Calculated properties

We ran r2SCAN-D4/SMD//B3LYP-D4 on the aqueous cleavage of the Si-O bond of SiF3-OSi(OH)3 (a cluster model of SiO2) by H3PO4 (6 further explicit waters, etchant at 1 mol/L, associative path) (remark: this method missed its lab check; the change with temperature is unreliable; a lower path may exist) and found that its log10 k (Eyring, per bond, k in s⁻¹, 80 °C, 1 M etchant) is 6.0 and its log10 k (Eyring, per bond, k in s⁻¹, 160 °C, 1 M etchant) is 5.1. When the hydrolysis of the Si-P bond of SiF3-PH2 (a cluster model of phosphorus-doped silicon) in aqueous solution (pure water, 3 explicit water molecules added, via the associative pathway) is calculated with PBE0-D3(BJ)/SMD//B3LYP-D4 (remark: this method missed its lab check; the change with temperature is unreliable), the log10 k (Eyring, per bond, k in s⁻¹, 80 °C, pure water) is 6.3 and the log10 k (Eyring, per bond, k in s⁻¹, 160 °C, pure water) is 6.0. We ran LC-ωPBE-D3(BJ)/SMD//B3LYP-D4 on the aqueous cleavage of the Sn-O bond of Sn(OH)3-OSn(OH)3 (a cluster model of SnO2) by acid hydrolysis with H3O⁺ (2 further explicit waters, etchant at 1 mol/L, hydrolysis) (remark: this method missed its lab check; the change with temperature is unreliable; rough, as its top isn't a saddle; the metal has fewer neighbors than in many solids, so may react far more easily than its film; the metal may hold too few waters; ωB97M-V's barriers on metals are below measured ones; forms with a further bridge, which can be much lower, were left out) and found that its log10 k (Eyring, per bond, k in s⁻¹, 80 °C, 1 M etchant) is 6.0 and its log10 k (Eyring, per bond, k in s⁻¹, 160 °C, 1 M etchant) is 7.2. We ran r2SCAN-D4/SMD//B3LYP-D4 on the aqueous cleavage of the Sn-O bond of Sn(OH)3-OGa(OH)2(H2O) (a cluster model of an oxide of In, Ga, Zn or Sn, such as IGZO or ITO) by oxalic acid (3 additional explicit waters, etchant concentration 1 mol/L, via initial coordination of the entering group to the metal) (remark: this method missed its lab check; the change with temperature is unreliable; rough, as its top isn't a saddle; the metal has fewer neighbors than in many solids, so may react far more easily than its film; the metal may hold too few waters; ωB97M-V's barriers on metals are below measured ones; forms with a further bridge, which can be much lower, were left out) and found that its log10 k (Eyring, per bond, k in s⁻¹, 80 °C, 1 M etchant) is 4.6. When the wet-etch step in which HF and H3O⁺ in water jointly break the In-N bond of the InN cluster model InF2(H2O)-NHIn(OH)2(H2O) (extra explicit H2O: 3, etchant: 1 mol/L, preassociated, pathway: metal binds incoming ligand first) is calculated with PBE0-D3(BJ)/SMD//B3LYP-D4 (remark: this method missed its lab check; the change with temperature is unreliable; the metal has fewer neighbors than in many solids, so may react far more easily than its film; the metal may hold too few waters; ωB97M-V's barriers on metals are below measured ones; forms with a further bridge, which can be much lower, were left out), the per-bond log10 TST rate (rate in s⁻¹) for 1 M preassociated etchant at T = 80 °C is 1.1. When NH2O⁻ attack on a GeH(OH)2-SiH3 cluster representing SiGe with Ge–Si bond rupture in aqueous medium (plus 3 explicit H2O, etchant conc. 1 M, proceeding associatively) is calculated with ωB97M-V/C-PCM//B3LYP-D4 (remark: this method missed its lab check; the change with temperature is unreliable; ωB97M-V's barriers for Ge and SiGe are far above those from measured etch rates), the log10 k (Eyring, per bond, k in s⁻¹, 80 °C, 1 M etchant) is 0.9. When the attack of water on silicon (modeled by the Si(SiH3)F2-H cluster), aided by NH3(aq), with rupture of the Si–H bond (plus 3 explicit H2O, etchant conc. 1 M, proceeding associatively) is calculated with DLPNO-CCSD(T)/CBS//B3LYP-D4 plus ωB97M-V/SMD solvation (remark: this method missed its lab check; the change with temperature is unreliable), the log10 k (Eyring, per bond, k in s⁻¹, 80 °C, 1 M etchant) is 3.6. When the wet-chemical oxidation of silicon by an aqueous HF/H2O2 mixture as modeled at the Si-Si bond of the Si(SiH3)3-SiH3 cluster (nonconcerted oxidation, 3 additional explicit H₂O, 1 M preformed etchant complex) is calculated with PBE0-D3(BJ)/SMD//B3LYP-D4 (remark: this method missed its lab check; the change with temperature is unreliable), the per-bond log10 TST rate (rate in s⁻¹) for 1 M preassociated etchant at T = 80 °C is -5.5. We ran r2SCAN-D4/SMD//B3LYP-D4 on the aqueous cleavage of the Si-O bond of Si(OSiH3)3-OH (a cluster model of SiO2) by water (helped by F⁻) (3 further explicit waters, etchant at 1 mol/L, associative path) (remark: this method missed its lab check; the change with temperature is unreliable) and found that its log10 k (Eyring, per bond, k in s⁻¹, 80 °C, 1 M etchant) is 2.3. We ran ωB97M-V/C-PCM//B3LYP-D4 on Ge-H bond cleavage in Ge(GeH3)(SiH3)2-H (a cluster model of SiGe) by F⁻ in aqueous solution (extra explicit H2O: 3, etchant: 1 mol/L, pathway: direct, no adduct) (remark: this method missed its lab check; the change with temperature is unreliable; ωB97M-V's barriers for Ge and SiGe are far above those from measured etch rates) and found that its log10 k (Eyring, per bond, k in s⁻¹, 80 °C, 1 M etchant) is -17.5. When H2O2-mediated oxidation of the silicon model compound Si(SiH3)3–H at the Si–H bond in aqueous solution (4 more waters included explicitly, 1 mol dm⁻³ etchant, oxidation proceeds stepwise) is calculated with LC-ωPBE-D3(BJ)/SMD//B3LYP-D4 (remark: this method missed its lab check; the change with temperature is unreliable), the log10 k (Eyring, per bond, k in s⁻¹, 80 °C, 1 M etchant) is -13.1. We ran ωB97M-V/C-PCM//B3LYP-D4 on the aqueous cleavage of the Ge-Ge bond of Ge(OH)2-Ge on an edge of a ten-atom cage cut from germanium and capped with H, as on a (100) face (a cluster model of germanium) by water (3 further explicit waters, in pure water, direct path with no adduct) (remark: this method missed its lab check; the change with temperature is unreliable; rough, as its top isn't a saddle; ωB97M-V's barriers for Ge and SiGe are far above those from measured etch rates) and found that its log10 k (Eyring, per bond, k in s⁻¹, 80 °C, pure water) is -7.8 and its log10 k (Eyring, per bond, k in s⁻¹, 160 °C, pure water) is -5.6.